Simulation summary

Calculations on the (101) surface plane of Rb<sub>2</sub>MgSnO<sub>4</sub> [I-4, no. 82] with r²SCAN (remark: may be polar) yield a surface energy per unit area of 0.79 J/m².

Calculations on the (104) surface plane of NbNi<sub>2</sub>Si<sub>2</sub> [I4/mmm, no. 139] (spin-restricted) with r²SCAN yield a surface energy per unit area of 2.01 J/m².

Calculations on the (2-10) surface of GdAgHg7Cd3Te4Se8 [P1] with r²SCAN yield a surface energy per unit area of 0.19 J/m².

With r²SCAN, we obtain for the (010) surface plane of BeGeSi<sub>29</sub>N<sub>40</sub> [Pm, no. 6] a surface energy per unit area of 2.36 J/m².

With r²SCAN, we obtain for the (01-12) surface plane of Co<sub>3</sub>Ge<sub>2</sub> [R-3m, no. 166] a surface energy per unit area of 1.43 J/m².

Calculations on the (10-10) surface plane of Be<sub>3</sub>TaN<sub>3</sub> [P-6m2, no. 187] with r²SCAN (remark: may be polar) yield a surface energy per unit area of 2.56 J/m².

With r²SCAN, we obtain for the (331) surface of MoFeSn [F-43m] (no spin) (remark: may be polar) a surface energy per unit area of 2.36 J/m².

Calculations on the (101) surface plane of CsTaN<sub>2</sub> [I-42d, no. 122] with r²SCAN+rVV10 (remark: may be polar) yield a surface energy per unit area of 1.52 J/m².

With r²SCAN, we obtain for the (13-40) surface plane of MoTe [P6<sub>3</sub>/m, no. 176] a surface energy per unit area of 0.01 J/m².

With r²SCAN, we obtain for the (310) surface of SnSi9 [I-4] a surface energy per unit area of 1.47 J/m².

Calculations on monoclinic Cd2RuCl6(201) [C2/m] with r²SCAN+rVV10 yield a surface energy per unit area of 0.25 J/m².

Calculations on the (111) surface plane of Ta<sub>2</sub>Nb<sub>3</sub>Re<sub>5</sub> [P4/mmm, no. 123] with r²SCAN yield a surface energy per unit area of 3.44 J/m².

With r²SCAN, we obtain for the (10-10) surface plane of Zr<sub>30</sub>In<sub>5</sub>BBi<sub>18</sub> [P-31m, no. 162] a surface energy per unit area of 0.96 J/m².

With r²SCAN, we obtain for the (0001) surface plane of RbNa<sub>11</sub>Rh<sub>6</sub>F<sub>36</sub> [P3, no. 143] (different surface termination) (remark: may be polar) a surface energy per unit area of 0.20 J/m².

With r²SCAN+D4, we obtain for the (001) surface of Li2BiSbS4 [Pmn21] a surface energy per unit area of 0.32 J/m².

With PBEsol, we obtain for the (011) surface plane of LaCdTiNbO<sub>7</sub> [Imma, no. 74] a surface energy per unit area of 1.02 J/m².

Calculations on the (0001) surface plane of ZnTa<sub>3</sub>S<sub>6</sub> [P6<sub>3</sub>22, no. 182] with r²SCAN yield a surface energy per unit area of 0.49 J/m².

Calculations on the (001) surface plane of Cu<sub>2</sub>TaPdTe<sub>4</sub> [P-42m, no. 111] with r²SCAN yield a surface energy per unit area of 0.41 J/m².

With r²SCAN, we obtain for the (311) surface plane of Ta<sub>2</sub>Os<sub>4</sub>IrGeB<sub>2</sub> [P4/mbm, no. 127] a surface energy per unit area of 2.70 J/m².

Calculations on the (131) surface plane of SrGa<sub>2</sub>S<sub>4</sub> (strontium thiogallate) [Fddd, no. 70] with r²SCAN+rVV10 yield a surface energy per unit area of 0.65 J/m².

Calculations on the (120) surface of Te2SO7 [Pmn21] with r²SCAN+D4 yield a surface energy per unit area of 0.45 J/m².

Calculations on the (01-15) surface of SrScZr2N4 [R-3m] with r²SCAN yield a surface energy per unit area of 1.46 J/m².

With r²SCAN, we obtain for the (110) surface of TiW2B4 [P42/mmc] a surface energy per unit area of 2.66 J/m².

Calculations on the (110) surface of AuZn3 [Pm-3n] with r²SCAN yield a surface energy per unit area of 1.00 J/m².

Calculations on the (001) surface plane of Zr<sub>12</sub>Au<sub>4</sub>C<sub>9</sub>Bi<sub>6</sub> [P1, no. 1] with r²SCAN yield a surface energy per unit area of 0.06 J/m².

Calculations on the (001) surface plane of MgNiPt<sub>5</sub>Au<sub>3</sub> [Pmm2, no. 25] with r²SCAN yield a surface energy per unit area of 1.11 J/m².

Calculations on the (301) surface of YPd2Si [Pnma] with r²SCAN yield a surface energy per unit area of 1.52 J/m².

Calculations on the (102) surface plane of Pb<sub>7</sub>PdTi<sub>16</sub>O<sub>40</sub> [Amm2, no. 38] with r²SCAN yield a surface energy per unit area of 0.73 J/m².

With r²SCAN, we obtain for the (100) surface of KLiBaCaH6 [F-43m] a surface energy per unit area of 0.38 J/m².

Calculations on the (211) surface plane of ZnGa<sub>2</sub>GeP<sub>4</sub> [I-42m, no. 121] with r²SCAN yield a surface energy per unit area of 0.98 J/m².

With r²SCAN+rVV10, we obtain for the (112) surface plane of KPb<sub>14</sub>MoS<sub>16</sub> [I4/mmm, no. 139] a surface energy per unit area of 0.48 J/m².

Calculations on the (11-1) surface of CoGaAl2O6 [P2/c] (no spin) with r²SCAN yield a surface energy per unit area of 1.83 J/m².